Q: What does r²SCAN+rVV10 shifted to the HSE06 gap give for CdThBr6 (R-3)?
A: The refractive index n (λ → ∞) is 2.00, the high-frequency dielectric constant ε_∞ is 4.01, the refractive index n (λ = 589 nm) is 2.07, the birefringence in the long-wavelength limit is 0.002, the refractive-index anisotropy at 589 nm is 0.004 and the Abbe's number is 21.

Task: estimate the r²SCAN shifted to the HSE06 gap result for ν-EuBO3.
Answer: refractive index n (λ → ∞) 1.95, high-frequency dielectric constant ε_∞ 3.81, refractive index n (λ = 589 nm) 2.08, birefringence in the long-wavelength limit 0.212, refractive-index anisotropy at 589 nm 0.313 and Abbe's number 5.9

Task: estimate the r²SCAN+rVV10 shifted to the HSE06 gap result for CoSCl (Pmmn).
Answer: refractive index n (λ → ∞) 3.67, high-frequency dielectric constant ε_∞ 13.4, birefringence in the long-wavelength limit 2.491, refractive-index anisotropy at 589 nm 0.494, direct absorption onset at α = 1 μm⁻¹ 1.30 eV and theoretical blueshift of the absorption onset from the bandgap 0.12 eV

Task: estimate the r²SCAN+rVV10 shifted to the HSE06 gap result for C3H5N7O2 (Cc).
Answer: refractive index n (λ → ∞) 1.76, high-frequency dielectric constant ε_∞ 3.09, refractive index n (λ = 589 nm) 1.80, birefringence in the long-wavelength limit 0.435, refractive-index anisotropy at 589 nm 0.475 and Abbe's number 27

Q: What does r²SCAN+rVV10 shifted to the HSE06 gap give for C4H13N3NiO6V2 (P-1)?
A: The refractive index n (λ → ∞) is 1.82, the high-frequency dielectric constant ε_∞ is 3.31, the refractive index n (λ = 589 nm) is 1.88, the birefringence in the long-wavelength limit is 0.053, the refractive-index anisotropy at 589 nm is 0.070 and the Abbe's number is 16.

Task: estimate the r²SCAN shifted to the HSE06 gap result for AgZrTeO6 (C2/c).
Answer: refractive index n (λ → ∞) 2.26, high-frequency dielectric constant ε_∞ 5.13, refractive index n (λ = 589 nm) 3.06, birefringence in the long-wavelength limit 0.353, refractive-index anisotropy at 589 nm 1.754 and direct absorption onset at α = 1 μm⁻¹ 2.17 eV

Task: estimate the r²SCAN+U shifted to the HSE06 gap result for 6H-perovskite Ba3NiRu2O9.
Answer: refractive index n (λ → ∞) 2.37, high-frequency dielectric constant ε_∞ 5.61, refractive index n (λ = 589 nm) 2.56, birefringence in the long-wavelength limit 0.122, refractive-index anisotropy at 589 nm 0.227 and direct absorption onset at α = 1 μm⁻¹ 2.65 eV

Q: What does r²SCAN+rVV10 shifted to the HSE06 gap give for CsGaI4 (I-4)?
A: The refractive index n (λ → ∞) is 1.99, the high-frequency dielectric constant ε_∞ is 3.94, the refractive index n (λ = 589 nm) is 2.06, the birefringence in the long-wavelength limit is 0.022, the refractive-index anisotropy at 589 nm is 0.024 and the Abbe's number is 18.

Q: What does r²SCAN+U shifted to the HSE06 gap give for Cs2Co2Mo3O12 (P212121)?
A: The refractive index n (λ → ∞) is 1.95, the high-frequency dielectric constant ε_∞ is 3.82, the refractive index n (λ = 589 nm) is 2.01, the birefringence in the long-wavelength limit is 0.001, the refractive-index anisotropy at 589 nm is 0.001 and the Abbe's number is 24.

Q: What does r²SCAN+rVV10 shifted to the HSE06 gap give for Rb2SnP2 (Ibam)?
A: The refractive index n (λ → ∞) is 2.40, the high-frequency dielectric constant ε_∞ is 5.75, the refractive index n (λ = 589 nm) is 2.67, the birefringence in the long-wavelength limit is 0.288, the refractive-index anisotropy at 589 nm is 0.356 and the direct absorption onset at α = 1 μm⁻¹ is 2.43 eV.

Q: What does r²SCAN+U shifted to the HSE06 gap give for Li3Fe4CrO8 (C2/m)?
A: The refractive index n (λ → ∞) is 2.32, the high-frequency dielectric constant ε_∞ is 5.39, the refractive index n (λ = 589 nm) is 2.22, the birefringence in the long-wavelength limit is 0.447, the refractive-index anisotropy at 589 nm is 0.128 and the direct absorption onset at α = 1 μm⁻¹ is 1.02 eV.

Q: What does r²SCAN+U shifted to the HSE06 gap give for InVF6 (Fm-3m)?
A: The refractive index n (λ → ∞) is 1.43, the high-frequency dielectric constant ε_∞ is 2.04, the refractive index n (λ = 589 nm) is 1.44, the Abbe's number is 66, the direct absorption onset at α = 1 μm⁻¹ is 3.85 eV and the theoretical blueshift of the absorption onset from the bandgap is 0.18 eV.

Task: estimate the r²SCAN shifted to the HSE06 gap result for K2PbP4O12 (I-4).
Answer: refractive index n (λ → ∞) 1.63, high-frequency dielectric constant ε_∞ 2.66, refractive index n (λ = 589 nm) 1.65, birefringence in the long-wavelength limit 0.020, refractive-index anisotropy at 589 nm 0.021 and Abbe's number 55

Q: What does r²SCAN shifted to the HSE06 gap give for Ba3Ge6O9N4 (P3)?
A: The refractive index n (λ → ∞) is 1.83, the high-frequency dielectric constant ε_∞ is 3.34, the refractive index n (λ = 589 nm) is 1.86, the birefringence in the long-wavelength limit is 0.011, the refractive-index anisotropy at 589 nm is 0.011 and the Abbe's number is 43.

Task: estimate the r²SCAN+U shifted to the HSE06 gap result for SrZnCo2F8 (P2/m).
Answer: refractive index n (λ → ∞) 1.51, high-frequency dielectric constant ε_∞ 2.27, refractive index n (λ = 589 nm) 1.52, birefringence in the long-wavelength limit 0.030, refractive-index anisotropy at 589 nm 0.031 and Abbe's number 72

Task: estimate the r²SCAN+U+rVV10 shifted to the HSE06 gap result for Tl2BaMoCl8 (P2/m).
Answer: refractive index n (λ → ∞) 2.17, high-frequency dielectric constant ε_∞ 4.69, refractive index n (λ = 589 nm) 1.66, birefringence in the long-wavelength limit 0.388, refractive-index anisotropy at 589 nm 0.918 and direct absorption onset at α = 1 μm⁻¹ 1.32 eV